Simulation summary

When In8 Se3 Te12 in C2/c is calculated with r2SCAN+rVV10, the volume is 33.2 Å^3/atom.